DFT results

When interstitial Au in HfSiO4 (I41/amd) (in the lowest form on its migration path) is calculated with GGA-PBEsol (remark: not checked against measurements), the charge-state +1 relaxation volume, Fermi level pinned to the valence band edge is 13.3 Å3 and the defect relaxation volume in charge state +1 at EF = E_CBM is 17.0 Å3.

When Al on Zr's site next to Ta on Hf's site in HfZrO4 (Pc) (an ordered alloy, in its lowest form at each charge) is calculated with r²SCAN (remark: not checked against measurements), the defect relaxation volume for q = 0 is -6.3 Å3, the biaxial strain coefficient of the formation energy, (001) plane, tensile strain positive, charge state q = 0 is 111 meV/% and the formation energy change per unit tensile strain under [100] uniaxial stress, defect charge 0 is -15 meV/%.

When the hydrogen–carbon complex (H_i–C_N) in Si2N2O (disilicon dinitride oxide) (Cmc21) (lowest-energy configuration for each charge state) is calculated with r²SCAN (remark: not checked against measurements), the defect relaxation volume for q = 0 is 2.5 Å3, the biaxial strain coefficient of the formation energy, (001) plane, tensile strain positive, charge state q = 0 is -13 meV/% and the formation energy change per unit tensile strain under [100] uniaxial stress, defect charge 0 is -1 meV/%.

We ran r²SCAN on the lanthanum–germanium complex (LaAl–GeAl) in corundum (aluminum oxide) (lowest-energy configuration for each charge state) (remark: not checked against measurements) and found that its charge-state -1 relaxation volume, Fermi level pinned to the valence band edge is 29.2 Å3, its defect relaxation volume in charge state -1 at EF = E_CBM is 21.2 Å3, its dΔE_f/dε for (001) in-plane biaxial strain (positive in tension), q = -1, εF = 0 at the VBM is -1081 meV/%, its rate of change of the formation energy with uniaxial-stress tensile strain along [100], q = -1, Fermi energy at the valence band edge, lowest value over orientations is -407 meV/% and its max ∂E_form/∂ε for [100] uniaxial stress, tension positive, maximum taken over orientations, charge state q = -1, εF = VBM is -350 meV/%.

When the aluminum–silver complex (AlZn–AgZn) in wurtzite zinc oxide (P63mc) (lowest-energy configuration for each charge state) is calculated with r²SCAN (remark: not checked against measurements), the defect relaxation volume for q = 0 is 3.8 Å3, the biaxial strain coefficient of the formation energy, (001) plane, tensile strain positive, charge state q = 0 is -42 meV/%, the rate of change of the formation energy with uniaxial-stress tensile strain along [100], q = 0, lowest value over orientations is -23 meV/% and the rate of change of the formation energy with uniaxial-stress tensile strain along [100], q = 0, highest value over orientations is -4 meV/%.

We ran DD-r²SCAN on the scandium–magnesium complex (ScHf–MgHf) in ferroelectric orthorhombic hafnia (lowest-energy configuration for each charge state) (remark: the pair may not be bound; not checked against measurements) and found that its charge-state -3 relaxation volume, Fermi level pinned to the valence band edge is 4.5 Å3, its defect relaxation volume in charge state -3 at EF = E_CBM is -1.0 Å3, its dΔE_f/dε for (001) in-plane biaxial strain (positive in tension), q = -3, εF = 0 at the VBM is -52 meV/% and its ∂E_form/∂ε for [100] uniaxial loading with free lateral relaxation, tensile strain positive, charge -3, Fermi energy at the VBM is 40 meV/%.

We ran DD-r²SCAN on the sulfur–gallium complex (SAs–GaAs) in zinc-blende gallium arsenide (lowest-energy configuration for each charge state) (remark: the spin is unsure) and found that its charge-state +1 relaxation volume, Fermi level pinned to the valence band edge is 2.4 Å3, its defect relaxation volume in charge state +1 at EF = E_CBM is 20.6 Å3, its minimum dE_f/dε over defect orientations for biaxial tensile strain in the (001) plane, q = +1, EF at the VBM is -27 meV/%, its biaxial strain coefficient of the defect formation energy ((001) plane, tensile positive), highest value over all orientations, charge state +1, Fermi energy at the valence-band edge is -6 meV/%, its rate of change of the formation energy with uniaxial-stress tensile strain along [110], q = +1, Fermi energy at the valence band edge, lowest value over orientations is -39 meV/% and its max ∂E_form/∂ε for [110] uniaxial stress, tension positive, maximum taken over orientations, charge state q = +1, εF = VBM is 12 meV/%.

We ran DD-r²SCAN on Be on C's site next to interstitial H in C (Fd-3m) (in its lowest form at each charge) and found that its charge-state -1 relaxation volume, Fermi level pinned to the valence band edge is 5.9 Å3, its defect relaxation volume in charge state -1 at EF = E_CBM is 5.0 Å3, its minimum dE_f/dε over defect orientations for biaxial tensile strain in the (001) plane, q = -1, EF at the VBM is -330 meV/%, its biaxial strain coefficient of the defect formation energy ((001) plane, tensile positive), highest value over all orientations, charge state -1, Fermi energy at the valence-band edge is -266 meV/%, its rate of change of the formation energy with uniaxial-stress tensile strain along [110], q = -1, Fermi energy at the valence band edge, lowest value over orientations is -179 meV/% and its max ∂E_form/∂ε for [110] uniaxial stress, tension positive, maximum taken over orientations, charge state q = -1, εF = VBM is -100 meV/%.

When the vacancy–sodium complex (VBe–NaBe) in wurtzite beryllium oxide (P63mc) (lowest-energy structure on the migration pathway) is calculated with HSE (remark: the pair may not be bound; not checked against measurements), the charge-state -3 relaxation volume, Fermi level pinned to the valence band edge is 19.7 Å3 and the defect relaxation volume in charge state -3 at EF = E_CBM is -4.3 Å3.

When the indium–gold complex (InSi–AuSi) in diamond cubic silicon (lowest-energy configuration for each charge state) is calculated with DD-r²SCAN (remark: the spin is unsure), the defect relaxation volume for q = 0 is 14.3 Å3, the biaxial strain coefficient of the formation energy, (001) plane, tensile strain positive, charge state q = 0 is -111 meV/%, the rate of change of the formation energy with uniaxial-stress tensile strain along [110], q = 0, lowest value over orientations is -91 meV/% and the rate of change of the formation energy with uniaxial-stress tensile strain along [110], q = 0, highest value over orientations is -14 meV/%.

We ran r²SCAN on gallium at an interstitial site (Ga_i) in rhombohedral LAO (R-3c) (lowest-energy structure on the migration pathway) (remark: rough, as the host's stress is far from linear; a rival form or path lies close; not checked against measurements) and found that its charge-state +3 relaxation volume, Fermi level pinned to the valence band edge is 20.9 Å3 and its defect relaxation volume in charge state +3 at EF = E_CBM is 18.0 Å3.

We ran HSE on the yttrium–aluminum complex (YTi–AlTi) in anatase titanium dioxide (lowest-energy configuration for each charge state) (remark: not checked against measurements) and found that its defect relaxation volume for q = 0 is 15.3 Å3, its biaxial strain coefficient of the formation energy, (001) plane, tensile strain positive, charge state q = 0 is -19 meV/%, its rate of change of the formation energy with uniaxial-stress tensile strain along [100], q = 0, lowest value over orientations is -47 meV/% and its rate of change of the formation energy with uniaxial-stress tensile strain along [100], q = 0, highest value over orientations is 32 meV/%.

We ran r²SCAN on helium at an interstitial site (He_i) in bixbyite scandia (lowest-energy structure on the migration pathway) (remark: not checked against measurements) and found that its defect relaxation volume for q = 0 is 2.6 Å3.

When the vacancy–beryllium complex (VAl–BeAl) in wurtzite aluminum nitride (lowest-energy configuration for each charge state) is calculated with HSE (remark: the spin is unsure; not checked against measurements), the charge-state -1 relaxation volume, Fermi level pinned to the valence band edge is 0.0 Å3, the defect relaxation volume in charge state -1 at EF = E_CBM is -7.0 Å3, the dΔE_f/dε for (001) in-plane biaxial strain (positive in tension), q = -1, εF = 0 at the VBM is -114 meV/%, the rate of change of the formation energy with uniaxial-stress tensile strain along [100], q = -1, Fermi energy at the valence band edge, lowest value over orientations is -59 meV/% and the max ∂E_form/∂ε for [100] uniaxial stress, tension positive, maximum taken over orientations, charge state q = -1, εF = VBM is -28 meV/%.

When the zinc–germanium complex (ZnGa–GeGa) in beta-gallium(III) oxide (lowest-energy configuration for each charge state) is calculated with r²SCAN (remark: not checked against measurements), the charge-state +1 relaxation volume, Fermi level pinned to the valence band edge is 2.1 Å3 and the defect relaxation volume in charge state +1 at EF = E_CBM is 9.3 Å3.

We ran HSE on the sulfur–carbon complex (SN–CN) in BN (boron nitride) (F-43m) (lowest-energy configuration for each charge state) (remark: not checked against measurements) and found that its defect relaxation volume for q = 0 is 10.8 Å3, its lowest (most negative or least positive) strain derivative of the formation energy among defect orientations, (001) biaxial tension, q = 0 is -426 meV/%, its max. slope of formation energy vs. (001) biaxial tensile strain across orientational variants of the defect, charge 0 is -423 meV/%, its rate of change of the formation energy with uniaxial-stress tensile strain along [110], q = 0, lowest value over orientations is -219 meV/% and its rate of change of the formation energy with uniaxial-stress tensile strain along [110], q = 0, highest value over orientations is -208 meV/%.